Simulation summary

Calculations on Li_i in α-quartz silicon dioxide (space group No. 154) (charge 0, spin 1/2, about C1 symmetry, nucleus: O with 2 Si at 1.62 to 1.71 Å, 1.71 Å from the atom with the most spin) with DD-PBE0 on HSE06 geometries (remark: this charge is never the stable one; its structure isn't quite that of the measured centre) yield a ¹⁷O A_iso of -118 MHz, an anisotropic ¹⁷O hyperfine coupling constant b (A∥ = a + 2b) of -23.3 MHz, a nuclear quadrupole coupling constant of ¹⁷O of -4.06 MHz and a local spin population from Voronoi analysis of 0.146 electrons.

Calculations on S on O's site in monoclinic HfO2 (space group P21/c) (charge +1, spin 1/2, on the O site with 3 Hf at a mean 2.08 Å, about C1 symmetry, nucleus: O with 3 Hf at 2.07 to 2.14 Å, 2.58 Å from the atom with the most spin) with r²SCAN on HSE06 geometries (remark: this charge is never the stable one; in a test radical the isotropic part was over 25% off the all-electron value) yield a ¹⁷O A_iso of -6.77 MHz and an anisotropic ¹⁷O hyperfine coupling constant b (A∥ = a + 2b) of -5.07 MHz.